Simulation summary

| formula | symmetry | case | method | calculated electronic band gap [eV] |
|---|---|---|---|---|
| Ni4AlSi3 | R3 | - | r²SCAN | 0.00 |
| Ba3Ti2Nb2O12 | Pn-3m, no. 224 | - | HSE06 | 3.11 |
| Mg3ZnBeTe5 | P21 | - | HSE06 | 3.25 |
| CsNa2BO3 | Pmmn, no. 59 | - | GW (G0W0@r2SCAN) | 6.64 |
| Zn9B2N8 | P213, no. 198 | - | r²SCAN | 0.88 |
| Hf7Ta9N24 | R-3, no. 148 | - | r²SCAN | 0.00 |
| SrLaSc3RuSn2 | P4mm, no. 99 | - | r²SCAN | 0.00 |
| Li2MgGeS4 | I-4, no. 82 | - | G0W0 with spin-orbit coupling | 4.99 |
| SbSe2 | C2/m, no. 12 | - | HSE06 | 1.30 |
| K2Ir5In2Sn8 | P-3m1, no. 164 | - | r2SCAN+rVV10 | 0.00 |
| Mg6Ge9N16 | P1, no. 1 | - | HSE06 | 2.98 |
| CeGeAsO6 | P312, no. 149 | - | HSE06 | 3.69 |
| B20 CoSi | P213 | - | r²SCAN | 0.00 |
| CuTcO4 | P-43m | - | r2SCAN+U+rVV10 | 2.05 |
| VS | Pnma | no spin | r²SCAN | 0.00 |
| CuMg31Ti7NbN32 | P1, no. 1 | - | r2SCANh | 1.94 |